Simulation summary

- thoreaulite (SnTa₂O₆): DD-r2SCANH with spin-orbit coupling excess of the least direct gap over the band gap by DD-r2SCANH 0.02 eV
- Ba₃Si₂As₄ (space group C2/c): DD-r2SCANH with spin-orbit coupling excess of the least direct gap over the band gap by DD-r2SCANH 0.10 eV
- Ga₄TeSe₃ (space group P6₃mc): DD-r2SCANH with spin-orbit coupling excess of the least direct gap over the band gap by DD-r2SCANH 0.00 eV
- double perovskite La₂MgSnO₆: DD-r2SCANH with spin-orbit coupling excess of the least direct gap over the band gap by DD-r2SCANH 0.22 eV